{"compound": "beta-MoSi2", "space_group": "P6222", "system": "Cd substituting for Si, 1 in 18", "method": "PBEsol", "calculated highest occupied to lowest unoccupied eigenvalue gap [eV]": 0.000}
{"compound": "InSc₃C", "space_group": "R-3m", "system": "Tl_In, 1 in 7", "method": "HSE06", "remark": "doubtful: the average over energy may be far from the value at the Fermi level itself, and can even change the other way", "near-Fermi-level density of states (DOS, window half-width ≈ 0.4 eV) [states/eV per atom]": 0.116}
{"compound": "RhIrGe₄", "space_group": "I4₁/amd", "method": "OFR2", "calculated E_g [eV]": 0.00}
{"compound": "PdPt₃W₂ (110)", "space_group": "Pmm2", "system": "4.5 Å film", "method": "vdW-DF2", "remark": "doubtful: it includes the strain energy of another functional's geometry", "γ_surf [J m⁻²]": 1.32}
{"compound": "LaIrCoSi2", "space_group": "I-4m2", "system": "neutral Co vacancy, 25-atom cell, from the pure elements", "method": "PBEsol", "E_f [eV]": 1.85}
{"compound": "Al₃Au₂PtZr₂Hf", "space_group": "Amm2", "system": "Cu_Au, 1 in 8", "method": "PBEsol", "energy of substitution [eV]": 0.81}
{"compound": "In₃AgIr₂Y₃", "space_group": "P31m", "system": "Pd_Ir, 1 in 6", "method": "mTASK", "near-Fermi-level density of states (DOS, window half-width ≈ 0.4 eV) [states/eV per atom]": 0.510}
{"compound": "Au₂PtY", "space_group": "I-4m2", "system": "neutral Y_Au (site 2 of 2), 36-atom cell, from the pure elements", "method": "PBEsol", "E_f [eV]": 0.04}
{"compound": "ZrHfCN", "space_group": "P3m1", "method": "optB88-vdW", "near-Fermi-level density of states (DOS, window half-width ≈ 0.4 eV) [states/eV per atom]": 0.252}
{"compound": "Ti3Si5C8", "space_group": "Cm", "system": "P substituting for Si (site 5 of 5), 1 in 10", "method": "HSE06", "remark": "doubtful: it includes the strain energy of another functional's geometry", "energy of substitution [eV]": 1.07}
{"compound": "LaAgSeTe", "space_group": "R-3m", "system": "(11-20) surface, 4.7 Å film", "method": "PBEsol", "ionization potential (IP) [eV]": 4.92}
{"compound": "BiAg₂Ca₂Sb", "space_group": "Pmc2₁", "method": "HSE06", "electron band mass [m_e]": 0.07}
{"compound": "Rh2Al5", "space_group": "P63/mmc", "system": "Zn substituting for Rh (12-fold site), 1 in 8", "method": "LDA", "remark": "doubtful: it includes the strain energy of another functional's geometry", "energy of substitution [eV]": 3.34}
{"compound": "ordered ScP₀.₅As₀.₅ (11-20)", "space_group": "P6₃/mmc", "system": "9.4 Å film", "method": "PBEsol", "near-Fermi-level density of states (DOS, window half-width ≈ 0.2 eV) [states/eV per atom]": 0.345}
{"compound": "CuAu₅", "system": "thin (100)-oriented layer, about 10 Å thick, with Pd for the outermost Au", "method": "HSE06", "vacuum work function [eV]": 4.92}
{"compound": "Au₂Ti", "space_group": "I4/mmm", "system": "Sc_Au, 1 in 18", "method": "PBEsol", "energy of substitution [eV]": 0.92}
{"compound": "Ir₉HfSc₂", "space_group": "P4/mmm", "system": "neutral Hf_Ir (site 2 of 4), 24-atom cell, from the pure elements", "method": "r2SCAN", "E_f [eV]": -0.77}
{"compound": "Rh₄As₄Te₃Se", "space_group": "R3", "method": "PBEsol", "electron band mass [m_e]": 0.39}
{"compound": "Ru₅VTa₂", "space_group": "Pbam", "system": "neutral Va_V, 32-atom cell", "method": "HSE06", "near-Fermi-level density of states (DOS, window half-width ≈ 0.4 eV) [states/eV per atom]": 0.420}
{"compound": "Nb₂ScBa₃O₉", "space_group": "P-3m1", "method": "PBEsol", "a-axis lattice constant [angstrom]": 5.780, "c-axis lattice parameter [angstrom]": 7.082}
{"compound": "WIr3", "space_group": "Pm-3m", "system": "neutral Ir vacancy, 32-atom cell", "method": "HSE06", "near-Fermi-level density of states (DOS, window half-width ≈ 0.4 eV) [states/eV per atom]": 0.454}
{"compound": "Sn₂SbSe₄", "space_group": "Fdd2", "method": "rMS-RPBEl", "calculated E_g [eV]": 0.00}
{"compound": "GaCuPt₂Sr (100)", "space_group": "I-4m2", "system": "6.3 Å film", "method": "r2SCAN+SOC", "remark": "doubtful: it includes the strain energy of another functional's geometry", "γ_surf [J m⁻²]": 1.11}
{"compound": "SbAsTe₃", "space_group": "Pnma", "method": "rVV10", "formation enthalpy [eV per atom]": -0.04}